Computed values

[harmonic transition-state theory on r2SCAN+rVV10//rev-vdW-DF2] surface reaction Al(CH₃)₃(ads) + RuF₅(ads) → Al(CH₃)₃F(ads) + RuF₄(ads) on Ru(0001) (remark: the same calculation in rev-vdW-DF2 missed its lab check on barriers; a bond is so stretched that an adsorbate may be little more than its pieces; a pose with a barely broken bond is lower; a lower path, on which other bonds change too, may exist; the barrier may be far too high, as the top wasn't joined to the reactant; no saddle, as the path falls straight to the products; further bonds break past the saddle): log10 of the reverse reaction rate per site in s⁻¹ at unit coverages and 300 °C = -8.6
[harmonic transition-state theory on r2SCAN+rVV10//rev-vdW-DF2] Si₃H₈* → SiH₃SiH₂* + SiH₃* on Co-precovered, Si-terminated CoSi₂(111) (5.4 Co/nm²), 1.12 nm² cell (remark: the same calculation in rev-vdW-DF2 missed its lab check on clean surfaces' barriers; may include the slab's own magnetism; the program warned about an electronic state; the path may rise further; only an estimate, as no saddle converged): log10 of the reverse reaction rate per site in s⁻¹ at unit coverages and 300 °C = -12.2
[harmonic transition-state theory on r2SCAN+rVV10//rev-vdW-DF2] reaction Rh(acac)(cod)* → Rh(CH3C(O)CHC(CH2)O)(cod)* + H* on Rh(100), acac: acetylacetonate, cod: 1,5-cyclooctadiene (remark: the same calculation in rev-vdW-DF2 missed its lab check on barriers; a bond is so stretched that an adsorbate may be little more than its pieces): log10 of the reverse reaction rate per site in s⁻¹ at unit coverages and 300 °C = 4.5
[harmonic transition-state theory on RPBE//rev-vdW-DF2] reaction ScCp2* + AlH(CH3)2Cl* → Sc(CH3)Cp2* + AlH(CH3)Cl* on Al/Sc-terminated Al3Sc(111) (remark: an adsorbate's ring lies on the surface, and has nearly left its metal; only an estimate, as no saddle converged): log10 of the reverse reaction rate per site in s⁻¹ at unit coverages and 300 °C = 8.1
[harmonic transition-state theory on optB88-vdW//rev-vdW-DF2] decomposition of SiH₂I₂* to SiHI₂* + H* over Ni/Si-terminated NiSi(111) in the presence of preadsorbed atomic chlorine (6.9 atoms/nm²), 1.16 nm² cell (remark: the same calculation in rev-vdW-DF2 missed its lab check on clean surfaces' barriers; the layer rearranges into a higher form than its reference, and a lower one may exist): log10 of the reverse reaction rate per site in s⁻¹ at unit coverages and 300 °C = 8.9
[harmonic transition-state theory on rev-vdW-DF2] decomposition of adsorbed CCCCC to adsorbed CCCC and adsorbed atomic carbon on Al/Co-terminated CoAl(110) (remark: this method missed its lab check on barriers): log10 of the reverse reaction rate per site in s⁻¹ at unit coverages and 300 °C = -2.2
[harmonic transition-state theory on optB88-vdW//rev-vdW-DF2] surface reaction WF₆(ads) + AlH₂(ads) → WF₅(ads) + AlH₂F(ads) on W(110) (remark: the same calculation in rev-vdW-DF2 missed its lab check on barriers; the path may rise further; only an estimate, as no saddle converged): log10 of the reverse reaction rate per site in s⁻¹ at unit coverages and 300 °C = -20.3
[harmonic transition-state theory on optB88-vdW//rev-vdW-DF2] SiH₄(ads) → SiH₃(ads) + H(ads) on Mo₃Si(110) (Si termination, Br precoverage 7.4 nm⁻²), 1.35 nm² cell (remark: the same calculation in rev-vdW-DF2 missed its lab check on clean surfaces' barriers; the layer rearranges into a higher form than its reference, and a lower one may exist; an adsorbed state may be short-lived): log10 of the reverse reaction rate per site in s⁻¹ at unit coverages and 300 °C = 10.8
[harmonic transition-state theory on RPBE//rev-vdW-DF2] reaction Ti(N(CH3)2)3(Cp)* → Ti(cyclo[CCHCHCHCH])(N(CH3)2)3* + H* on Si/Ti-terminated C54-TiSi2(131) (axes a < b < c) (remark: an adsorbate's ring lies on the surface, and has nearly left its metal; the barrier may be too low, as DFT didn't follow the whole path): log10 of the reverse reaction rate per site in s⁻¹ at unit coverages and 300 °C = 11.0
[harmonic transition-state theory on r2SCAN+rVV10//rev-vdW-DF2] ligand loss from adsorbed Ir(cyclo[C(CH₂CH₂)CHCHCHCH])(chd) to give Ir(chd)* and cyclo[C(CH₂CH₂)CHCHCHCH]* on Ir(100), chd: 1,3-cyclohexadiene (remark: the same calculation in rev-vdW-DF2 missed its lab check on barriers): log10 of the reverse reaction rate per site in s⁻¹ at unit coverages and 300 °C = 1.7
[harmonic transition-state theory on optB88-vdW//rev-vdW-DF2] SiI₃N(C(CH₃)(NCH₃))(CH₃)(ads) → SiI₂N(C(CH₃)(NCH₃))(CH₃)(ads) + I(ads) on ScSi(010) with Sc/Si termination (axes c < a < b) (remark: the same calculation in rev-vdW-DF2 missed its lab check on barriers; it probably has a faster way to split; no saddle, as the path falls straight to the products; a reactant or product has no intact minimum; further bonds break past the saddle): log10 of the reverse reaction rate per site in s⁻¹ at unit coverages and 300 °C = -12.3
[harmonic transition-state theory on r2SCAN+rVV10//rev-vdW-DF2] decomposition of Si₃H₈* to SiH₃SiHSiH₃* + H* over Co/Si-terminated CoSi(100) in the presence of preadsorbed atomic chlorine (8.5 atoms/nm²), 1.17 nm² cell (remark: the same calculation in rev-vdW-DF2 missed its lab check on clean surfaces' barriers; the surface itself rearranges; the layer rearranges into a higher form than its reference, and a lower one may exist; the barrier may be too low, as DFT didn't follow the whole path; the slab's lower magnetic state isn't used): log10 of the reverse reaction rate per site in s⁻¹ at unit coverages and 300 °C = 3.4, log10 of the reactive sticking probability at 300 °C, assuming no blocking by the layer = -13.6
[harmonic transition-state theory on optB88-vdW//rev-vdW-DF2] the reaction MoOCl4* → MoCl4* + O* on Mo(110) precovered with 10.7 CO per nm², 1.12 nm² cell (remark: the same calculation in rev-vdW-DF2 missed its lab check on clean surfaces' barriers; it may split as it lands; a ligand has nearly left the adsorbed molecule; the layer rearranges into a higher form than its reference, and a lower one may exist; only an estimate, as no saddle converged): log10 of the reverse reaction rate per site in s⁻¹ at unit coverages and 300 °C = -1.8
[harmonic transition-state theory on rev-vdW-DF2] SiF₂I₂(ads) → SiF₂I(ads) + I(ads) on Ti₅Si₃(0001) with mixed Si/Ti termination (remark: this method missed its lab check on barriers; the program warned about an electronic state; it probably has a faster way to split): log10 of the reverse reaction rate per site in s⁻¹ at unit coverages and 300 °C = -5.0, log10 of the reactive sticking probability at 300 °C = 0.0
[harmonic transition-state theory on RPBE//rev-vdW-DF2] the reaction SiH4* + Br* → SiH3* + HBr* on Si-terminated hexagonal MoSi2(10-11): log10 of the reverse reaction rate per site in s⁻¹ at unit coverages and 300 °C = 2.2
[harmonic transition-state theory on optB88-vdW//rev-vdW-DF2] reaction CuI* + Al* → AlI* + Cu* on Al-terminated θ-CuAl2(001) precovered with 15.7 Al per nm², 1.46 nm² cell (remark: the same calculation in rev-vdW-DF2 missed its lab check on clean surfaces' barriers; the surface itself rearranges; an adsorbed state may be short-lived; the barrier may be too low, as DFT didn't follow the whole path; DFT didn't follow the whole path): log10 of the reverse reaction rate per site in s⁻¹ at unit coverages and 300 °C = 7.3
[harmonic transition-state theory on RPBE//rev-vdW-DF2] Al(CH₃)Cl₂* → AlCl₂* + CH₃* on Co(0001) (remark: the barrier may be far too high, as the path may not begin at the reactant's lowest pose; no saddle, as the path falls straight to the products): log10 of the reverse reaction rate per site in s⁻¹ at unit coverages and 300 °C = 9.5, log10 of the reactive sticking probability at 300 °C = -3.7
[harmonic transition-state theory on RPBE//rev-vdW-DF2] the reaction SiH2Cl2* → SiH2Cl* + Cl* on Si-terminated tetragonal WSi2(112) precovered with 18.5 W per nm², 1.24 nm² cell (remark: an adsorbed state may be short-lived; the layer is metastable; only an estimate, as no saddle converged; further bonds break past the saddle): log10 of the reverse reaction rate per site in s⁻¹ at unit coverages and 300 °C = 1.0
[harmonic transition-state theory on rev-vdW-DF2] reaction Ni(CH2CHCH2)(Cp)* → Ni(cyclo[CCHCHCHCH])(CH2CHCH2)* + H* on Al-terminated Ni2Al3(10-11) (remark: this method missed its lab check on barriers; an adsorbate's ring lies on the surface, and has nearly left its metal; the path may rise further; only an estimate, as no saddle converged): log10 of the reverse reaction rate per site in s⁻¹ at unit coverages and 300 °C = -11.2
[harmonic transition-state theory on optB88-vdW//rev-vdW-DF2] the reaction SiI3* → SiI2* + I* on Si-terminated HfSi(210) (axes b < c < a) (remark: the same calculation in rev-vdW-DF2 missed its lab check on barriers; further bonds break past the saddle): log10 of the reverse reaction rate per site in s⁻¹ at unit coverages and 300 °C = 9.2
[harmonic transition-state theory on r2SCAN+rVV10//rev-vdW-DF2] dissociation of Mo(NH₃)I₂* into MoI₂* and NH₃* on Mo/N-terminated β-Mo₂N(001) (remark: the same calculation in rev-vdW-DF2 missed its lab check on barriers; the program warned about an electronic state; the barrier may be far too high, as the path may not begin at the reactant's lowest pose): log10 of the reverse reaction rate per site in s⁻¹ at unit coverages and 300 °C = 6.5
[harmonic transition-state theory on RPBE//rev-vdW-DF2] surface reaction Ir(CO)* ⟶ Ir* + CO* over mixed Al–Ir-terminated IrAl (110) bearing 6.8 Al(CH₃) per nm² of precoverage, 1.02 nm² cell (remark: the layer rearranges into a higher form than its reference, and a lower one may exist; the barrier may be too high, as the path starts above the reactants' lowest state): log10 of the reverse reaction rate per site in s⁻¹ at unit coverages and 300 °C = 3.2
[harmonic transition-state theory on optB88-vdW//rev-vdW-DF2] reaction Ni(CH3N(CH3)CH2C(CH3)O)(dmap)* → Ni(dmap)* + CH3N(CH3)CH2C(CH3)O* on Al-terminated NiAl(100), dmap: 1-dimethylamino-2-propoxide (remark: the same calculation in rev-vdW-DF2 missed its lab check on barriers; an earlier saddle may be higher): log10 of the reverse reaction rate per site in s⁻¹ at unit coverages and 300 °C = -2.3
[harmonic transition-state theory on rev-vdW-DF2] the reaction Ni(CO)* → Ni* + CO* on Ni-terminated δ-Ni2Si(100) (axes b < a < c) precovered with 15.3 Si per nm², 1.05 nm² cell (remark: this method missed its lab check on clean surfaces' barriers; the surface itself rearranges; the barrier may be far too high, as the path may not begin at the reactant's lowest pose): log10 of the reverse reaction rate per site in s⁻¹ at unit coverages and 300 °C = 11.6
[harmonic transition-state theory on rev-vdW-DF2] HCl* → Cl* + H* on Si-terminated PtSi(011) (b < a < c setting) with 7.6 Pt/nm² preadsorbed, 1.58 nm² cell (remark: this method missed its lab check on clean surfaces' barriers; the surface itself rearranges; the layer rearranges into a lower form than its reference; the layer has a lower arrangement that the search missed; the saddle has no imaginary mode on a rigid slab): log10 of the reverse reaction rate per site in s⁻¹ at unit coverages and 300 °C = -0.3
[harmonic transition-state theory on optB88-vdW//rev-vdW-DF2] the reaction SiH3Cl* → SiH2Cl* + H* on Si-terminated NiSi2(111) precovered with 1.7 PF3 per nm², 1.15 nm² cell (remark: the same calculation in rev-vdW-DF2 missed its lab check on clean surfaces' barriers; an adsorbed state may be short-lived): log10 of the reverse reaction rate per site in s⁻¹ at unit coverages and 300 °C = -0.7
[harmonic transition-state theory on r2SCAN+rVV10//rev-vdW-DF2] SiH₂Cl₂(ads) → SiHCl₂(ads) + H(ads) on NbSi₂(101̄2) (Si termination, I precoverage 5.2 nm⁻²), 1.53 nm² cell (remark: the same calculation in rev-vdW-DF2 missed its lab check on clean surfaces' barriers; the layer rearranges into a higher form than its reference, and a lower one may exist; the barrier may be far too high, as the top wasn't joined to the reactant; no saddle, as the path falls straight to the products): log10 of the reverse reaction rate per site in s⁻¹ at unit coverages and 300 °C = 5.8
[harmonic transition-state theory on rev-vdW-DF2] reaction Al(CH3)(Cp)* → Al(CH3)* + (Cp)* on Al/Ru-terminated RuAl(110) (remark: this method missed its lab check on barriers): log10 of the reverse reaction rate per site in s⁻¹ at unit coverages and 300 °C = 8.1
[harmonic transition-state theory on r2SCAN+rVV10//rev-vdW-DF2] the reaction SiCl* → Cl* + Si* on Ru/Si-terminated CsCl-type RuSi(110) precovered with 6.2 P per nm², 0.97 nm² cell (remark: the same calculation in rev-vdW-DF2 missed its lab check on clean surfaces' barriers; the surface itself rearranges; the barrier may be too high, as the path starts above the reactants' lowest state): log10 of the reverse reaction rate per site in s⁻¹ at unit coverages and 300 °C = 12.2